First-principles data

When orthorhombic Nb₃MoSi₂Ge₂ (Pmm2) is calculated with PBEsol (remark: without LO-TO splitting), the ω_max(Γ) is 393 cm^-1.